Formula & Symmetry & Method & Remark & ZnInAl$_{3}$–AgInAl$_{3}$ mixing energy (Cm endmembers as reference) [meV per atom] \\
\hline
ZnAgIn$_{2}$Al$_{6}$ & Amm2 & BLYP & doubtful: it includes the strain energy of another functional's geometry & -3.227 \\